DFT results

compound & case & functional & remark & result \\
\hline
amorphous In-Ga-Zn oxide (In:Ga:Zn = 5:1:6) & In atom (bonded to 7 O; 3.93 Å from the defect) at an O vacancy (charge +2; the missing O was bonded to 1 In and 3 Zn; nearest metals Zn at 2.0 Å, In at 2.3 Å, Zn at 2.4 Å, Zn at 2.5 Å and In at 3.6 Å) & DFT (r2SCAN) & not checked against measurements; a learned potential made the glass; without the cell's charged background, about 0.2 eV higher per unit of positive charge; with the core hole its sign may differ & In 1s XPS binding energy shift (initial-state approximation) referenced to the mean of all In sites in the defect-free film 0.22 eV; defect-induced initial-state shift in the In 1s binding energy of the same atom 0.20 eV \\
amorphous In-Zn oxide (In:Zn = 1:1) & In atom (bonded to 5 O; 3.49 Å from the defect) at an O vacancy holding one H (charge +1; as H on metal; the missing O was bonded to 3 In and 1 Zn; nearest metals In at 2.0 Å, In at 2.3 Å, In at 2.5 Å, Zn at 2.6 Å and Zn at 2.6 Å) & DFT (r2SCAN) & not checked against measurements; a learned potential made the glass; without the cell's charged background, about 0.2 eV higher per unit of positive charge; with the core hole its sign may differ & In 1s XPS binding energy shift (initial-state approximation) referenced to the mean of all In sites in the defect-free film 0.13 eV; defect-induced initial-state shift in the In 1s binding energy of the same atom -0.19 eV \\
amorphous In-Ga-Zn oxide (In:Ga:Zn = 3:1:2) & In atom (bonded to 4 O and 1 H; to 5 O without the defect; 2.02 Å from the defect) at an O vacancy holding two H (charge 0; as two H on metals; the missing O was bonded to 4 In; nearest metals In at 1.9 Å, In at 2.2 Å, In at 2.4 Å, In at 2.4 Å and Ga at 3.4 Å) & DFT (r2SCAN) & not checked against measurements; a learned potential made the glass; with the core hole its sign may differ & In 1s XPS binding energy shift (initial-state approximation) referenced to the mean of all In sites in the defect-free film 0.70 eV; defect-induced initial-state shift in the In 1s binding energy of the same atom 0.29 eV \\
amorphous In-Zn oxide (In:Zn = 1:2) & In atom (bonded to 5 O; 3.93 Å from the defect) at interstitial H (charge -1; as H on metal; nearest metals Zn at 1.6 Å, In at 1.9 Å, Zn at 2.7 Å, Zn at 2.8 Å and Zn at 2.8 Å) & DFT (r2SCAN) & not checked against measurements; a learned potential made the glass; the structure isn't a minimum in HSE06; usually not the lowest form at this charge; without the cell's charged background, about 0.2 eV higher per unit of positive charge; with the core hole its sign may differ & In 1s XPS binding energy shift (initial-state approximation) referenced to the mean of all In sites in the defect-free film -0.17 eV; defect-induced initial-state shift in the In 1s binding energy of the same atom 0.02 eV \\
amorphous In-Ga oxide (In:Ga = 3:1) & In atom (bonded to 5 O; 3.92 Å from the defect) at an O vacancy holding one H (charge +1; as H on metal; the missing O was bonded to 1 In and 2 Ga; nearest metals Ga at 1.7 Å, In at 2.2 Å, Ga at 2.4 Å, Ga at 2.7 Å and Ga at 3.5 Å) & DFT (r2SCAN) & not checked against measurements; a learned potential made the glass; without the cell's charged background, about 0.2 eV higher per unit of positive charge; with the core hole its sign may differ & In 1s XPS binding energy shift (initial-state approximation) referenced to the mean of all In sites in the defect-free film 0.06 eV; defect-induced initial-state shift in the In 1s binding energy of the same atom 0.11 eV \\
amorphous In-Ga-Zn oxide (In:Ga:Zn = 1:1:2) & In atom (bonded to 5 O; 3.67 Å from the defect) at interstitial H (charge -1; as H on metal; nearest metals Zn at 1.5 Å, In at 2.0 Å, In at 3.3 Å, Zn at 3.6 Å and In at 3.7 Å) & DFT (r2SCAN) & not checked against measurements; a learned potential made the glass; usually not the lowest form at this charge; includes a lasting rearrangement of the glass; without the cell's charged background, about 0.2 eV higher per unit of positive charge; with the core hole its sign may differ & In 1s XPS binding energy shift (initial-state approximation) referenced to the mean of all In sites in the defect-free film -0.04 eV; defect-induced initial-state shift in the In 1s binding energy of the same atom -0.18 eV \\
a-InGaZnO (In:Ga:Zn = 2:1:1) & In atom (bonded to 6 O; 3.69 Å from the defect) at interstitial H (charge -1; as a hydroxyl; nearest metals In at 2.4 Å, In at 2.6 Å, Zn at 2.6 Å, In at 2.6 Å and In at 3.3 Å) & DFT (r2SCAN) & not checked against measurements; a learned potential made the glass; it may ionize in a larger cell; metals trap two of the electrons, and in HSE06 such forms are almost never as stable as charge +1; without the cell's charged background, about 0.2 eV higher per unit of positive charge; with the core hole its sign may differ & In 1s XPS binding energy shift (initial-state approximation) referenced to the mean of all In sites in the defect-free film 0.55 eV; defect-induced initial-state shift in the In 1s binding energy of the same atom 0.05 eV \\
amorphous indium-gallium oxide (2:1 In:Ga) & In atom (with a share of the trapped electrons; neighbours O at 2.11, 2.17, 2.33, 2.37 and 2.44 Å; nearest metal Ga at 2.60 Å; 2.51 Å from the defect) at interstitial H (charge -1; as a hydroxyl; nearest metals In at 2.4 Å, In at 2.5 Å, In at 2.6 Å, Ga at 2.8 Å and In at 3.1 Å) & DFT (r2SCAN) & not checked against measurements; a learned potential made the glass; the structure isn't a minimum in HSE06; it may ionize in a larger cell; metals trap two of the electrons, and in HSE06 such forms are almost never as stable as charge +1; without the cell's charged background, about 0.2 eV higher per unit of positive charge; with the core hole its sign may differ & In 1s XPS binding energy shift (initial-state approximation) referenced to the mean of all In sites in the defect-free film -0.18 eV; defect-induced initial-state shift in the In 1s binding energy of the same atom -0.03 eV \\
amorphous In2O3 & In atom (bonded to 6 O; 3.56 Å from the defect) at an O vacancy holding two H (charge +2; as one H on metal and a hydroxyl; the missing O was bonded to 4 In; nearest metals In at 1.9 Å, In at 2.2 Å, In at 2.3 Å, In at 2.5 Å and In at 3.7 Å) & DFT (r2SCAN) & not checked against measurements; a learned potential made the glass; without the cell's charged background, about 0.2 eV higher per unit of positive charge; with the core hole its sign may differ & In 1s XPS binding energy shift (initial-state approximation) referenced to the mean of all In sites in the defect-free film 0.02 eV; defect-induced initial-state shift in the In 1s binding energy of the same atom 0.03 eV \\
amorphous InGaZnO4 & In atom (bonded to 6 O; 3.92 Å from the defect) at an O vacancy (charge +2; the missing O was bonded to 1 In and 3 Zn; nearest metals Zn at 2.0 Å, In at 2.2 Å, Zn at 2.4 Å, Zn at 2.7 Å and Zn at 3.3 Å) & DFT (r2SCAN) & not checked against measurements; a learned potential made the glass; includes a lasting rearrangement of the glass; without the cell's charged background, about 0.2 eV higher per unit of positive charge; with the core hole its sign may differ & In 1s XPS binding energy shift (initial-state approximation) referenced to the mean of all In sites in the defect-free film -0.15 eV; defect-induced initial-state shift in the In 1s binding energy of the same atom 0.08 eV \\
amorphous In-Ga oxide (In:Ga = 1:1) & In atom (bonded to 5 O; to 6 O without the defect; 3.05 Å from the defect) at an O vacancy holding one H (charge -1; as H on metal; the missing O was bonded to 3 In and 1 Ga; nearest metals Ga at 1.7 Å, In at 1.8 Å, In at 2.5 Å, Ga at 3.6 Å and Ga at 3.7 Å) & DFT (r2SCAN) & not checked against measurements; a learned potential made the glass; metals trap two of the electrons, and in HSE06 such forms are almost never as stable as charge +1; without the cell's charged background, about 0.2 eV higher per unit of positive charge; with the core hole its sign may differ & In 1s XPS binding energy shift (initial-state approximation) referenced to the mean of all In sites in the defect-free film -0.11 eV; defect-induced initial-state shift in the In 1s binding energy of the same atom 0.18 eV \\
a-InGaZnO (In:Ga:Zn = 4:1:1) & In atom (with a share of the trapped electrons; neighbours O at 2.09, 2.18, 2.25 and 2.35 Å; nearest metal In at 2.94 Å; 1.82 Å from the defect) at an O vacancy (charge 0; the missing O was bonded to 2 In and 1 Ga; nearest metals In at 1.6 Å, In at 1.8 Å, Ga at 2.8 Å, In at 3.2 Å and In at 3.9 Å) & DFT (r2SCAN) & not checked against measurements; a learned potential made the glass; includes a lasting rearrangement of the glass; with the core hole its sign may differ & In 1s XPS binding energy shift (initial-state approximation) referenced to the mean of all In sites in the defect-free film 0.02 eV; defect-induced initial-state shift in the In 1s binding energy of the same atom 0.18 eV \\
a-InGaZnO (In:Ga:Zn = 10:1:1) & In atom (bonded to 6 O; 3.23 Å from the defect) at an O vacancy holding one H (charge -1; as H on metal; the missing O was bonded to 3 In and 1 Zn; nearest metals In at 1.7 Å, In at 2.0 Å, In at 2.3 Å, In at 3.5 Å and In at 3.9 Å) & DFT (r2SCAN) & not checked against measurements; a learned potential made the glass; it may ionize in a larger cell; metals trap two of the electrons, and in HSE06 such forms are almost never as stable as charge +1; without the cell's charged background, about 0.2 eV higher per unit of positive charge; with the core hole its sign may differ & In 1s XPS binding energy shift (initial-state approximation) referenced to the mean of all In sites in the defect-free film -0.19 eV; defect-induced initial-state shift in the In 1s binding energy of the same atom -0.02 eV \\
amorphous indium-zinc oxide (2:1 In:Zn) & In atom (neighbours O at 2.05, 2.08, 2.16, 2.17 and 2.28 Å; nearest metal Zn at 3.07 Å; 2.37 Å from the defect) at interstitial H (charge +1; as a hydroxyl; nearest metals In at 2.4 Å, In at 2.7 Å, In at 2.8 Å, In at 2.9 Å and In at 3.3 Å) & DFT (r2SCAN) & not checked against measurements; a learned potential made the glass; without the cell's charged background, about 0.2 eV higher per unit of positive charge; with the core hole its sign may differ & In 1s XPS binding energy shift (initial-state approximation) referenced to the mean of all In sites in the defect-free film 0.22 eV; defect-induced initial-state shift in the In 1s binding energy of the same atom 0.48 eV \\
a-InGaZnO (In:Ga:Zn = 2:1:2) & In atom (bonded to 6 O; 3.86 Å from the defect) at an O vacancy holding one H (charge +1; as H on metal; the missing O was bonded to 3 In; nearest metals In at 2.1 Å, In at 2.1 Å, In at 2.6 Å, In at 3.3 Å and Zn at 3.5 Å) & DFT (r2SCAN) & not checked against measurements; a learned potential made the glass; without the cell's charged background, about 0.2 eV higher per unit of positive charge; with the core hole its sign may differ & In 1s XPS binding energy shift (initial-state approximation) referenced to the mean of all In sites in the defect-free film -0.01 eV; defect-induced initial-state shift in the In 1s binding energy of the same atom 0.17 eV \\
a-InGaZnO (In:Ga:Zn = 3:2:1) & In atom (bonded to 5 O; 3.66 Å from the defect) at an O vacancy (charge 0; the missing O was bonded to 2 In, 1 Ga and 1 Zn; nearest metals Zn at 1.7 Å, Ga at 1.7 Å, In at 2.6 Å, In at 3.0 Å and In at 3.7 Å) & DFT (r2SCAN) & not checked against measurements; a learned potential made the glass; with the core hole its sign may differ & In 1s XPS binding energy shift (initial-state approximation) referenced to the mean of all In sites in the defect-free film 0.07 eV; defect-induced initial-state shift in the In 1s binding energy of the same atom -0.03 eV \\
amorphous In-Ga-Zn oxide (In:Ga:Zn = 1:3:2) & In atom (bonded to 4 O; 2.52 Å from the defect) at interstitial H (charge -1; as H on metal; nearest metals Ga at 1.5 Å, Zn at 2.5 Å, In at 2.5 Å, Ga at 3.0 Å and Zn at 3.4 Å) & DFT (r2SCAN) & not checked against measurements; a learned potential made the glass; usually not the lowest form at this charge; without the cell's charged background, about 0.2 eV higher per unit of positive charge; with the core hole its sign may differ & In 1s XPS binding energy shift (initial-state approximation) referenced to the mean of all In sites in the defect-free film -0.42 eV; defect-induced initial-state shift in the In 1s binding energy of the same atom -0.34 eV \\
a-InGaZnO (In:Ga:Zn = 5:1:3) & In atom (bonded to 5 O and 1 H; to 5 O without the defect; 2.05 Å from the defect) at interstitial H (charge -1; as H on metal; nearest metals In at 2.0 Å, In at 2.1 Å, In at 2.3 Å, Zn at 2.8 Å and Ga at 3.4 Å) & DFT (r2SCAN) & not checked against measurements; a learned potential made the glass; usually not the lowest form at this charge; without the cell's charged background, about 0.2 eV higher per unit of positive charge; with the core hole its sign may differ & In 1s XPS binding energy shift (initial-state approximation) referenced to the mean of all In sites in the defect-free film -0.08 eV; defect-induced initial-state shift in the In 1s binding energy of the same atom 0.20 eV \\
amorphous indium-gallium oxide (1:2 In:Ga) & In atom (bonded to 6 O; to 5 O without the defect; 3.75 Å from the defect) at interstitial H (charge -1; as H on metal; nearest metals In at 1.8 Å, Ga at 1.9 Å, Ga at 3.2 Å, In at 3.3 Å and Ga at 3.7 Å) & DFT (r2SCAN) & not checked against measurements; a learned potential made the glass; usually not the lowest form at this charge; without the cell's charged background, about 0.2 eV higher per unit of positive charge; with the core hole its sign may differ & In 1s XPS binding energy shift (initial-state approximation) referenced to the mean of all In sites in the defect-free film -0.29 eV; defect-induced initial-state shift in the In 1s binding energy of the same atom -0.14 eV \\
amorphous In-Ga-Zn oxide (In:Ga:Zn = 1:1:4) & In atom (bonded to 6 O; 3.50 Å from the defect) at an O vacancy (charge +2; the missing O was bonded to 1 In, 1 Ga and 1 Zn; nearest metals In at 2.3 Å, Zn at 2.5 Å, Ga at 2.7 Å, In at 3.4 Å and In at 3.5 Å) & DFT (r2SCAN) & not checked against measurements; a learned potential made the glass; without the cell's charged background, about 0.2 eV higher per unit of positive charge; with the core hole its sign may differ & In 1s XPS binding energy shift (initial-state approximation) referenced to the mean of all In sites in the defect-free film -0.30 eV; defect-induced initial-state shift in the In 1s binding energy of the same atom -0.19 eV \\
a-InGaZnO (In:Ga:Zn = 2:3:1) & In atom (bonded to 5 O; 3.03 Å from the defect) at interstitial H (charge -1; as a hydroxyl; nearest metals Ga at 2.4 Å, In at 2.6 Å, Ga at 2.6 Å, In at 3.0 Å and Zn at 3.1 Å) & DFT (r2SCAN) & not checked against measurements; a learned potential made the glass; metals trap two of the electrons, and in HSE06 such forms are almost never as stable as charge +1; without the cell's charged background, about 0.2 eV higher per unit of positive charge; with the core hole its sign may differ & In 1s XPS binding energy shift (initial-state approximation) referenced to the mean of all In sites in the defect-free film -0.08 eV; defect-induced initial-state shift in the In 1s binding energy of the same atom -0.34 eV \\
a-InGaZnO (In:Ga:Zn = 1:2:1) & In atom (bonded to 6 O; to 5 O without the defect; 2.44 Å from the defect) at an O vacancy (charge 0; the missing O was bonded to 3 In and 1 Ga; nearest metals In at 1.3 Å, Ga at 2.0 Å, In at 2.4 Å, In at 2.5 Å and Zn at 3.1 Å) & DFT (r2SCAN) & not checked against measurements; a learned potential made the glass; with the core hole its sign may differ & In 1s XPS binding energy shift (initial-state approximation) referenced to the mean of all In sites in the defect-free film 0.75 eV; defect-induced initial-state shift in the In 1s binding energy of the same atom 0.08 eV \\
amorphous In-Ga-Zn oxide (In:Ga:Zn = 2:2:1) & In atom (bonded to 5 O; to 4 O without the defect; 2.64 Å from the defect) at interstitial H (charge -1; as a hydroxyl; nearest metals In at 2.6 Å, In at 2.6 Å, In at 2.7 Å, Ga at 2.8 Å and In at 2.8 Å) & DFT (r2SCAN) & not checked against measurements; a learned potential made the glass; it may ionize in a larger cell; metals trap two of the electrons, and in HSE06 such forms are almost never as stable as charge +1; without the cell's charged background, about 0.2 eV higher per unit of positive charge; with the core hole its sign may differ & In 1s XPS binding energy shift (initial-state approximation) referenced to the mean of all In sites in the defect-free film 0.59 eV; defect-induced initial-state shift in the In 1s binding energy of the same atom 0.19 eV \\
amorphous indium-zinc oxide (5:1 In:Zn) & In atom (neighbours O at 2.07, 2.09, 2.11, 2.11 and 2.23 Å; nearest metal Zn at 3.10 Å), melt-quench model no. 2, without defects & DFT (r2SCAN) & not checked against measurements; a learned potential made the glass & In 1s XPS binding energy shift (initial-state approximation) referenced to the mean of all In sites in the defect-free film 0.03 eV \\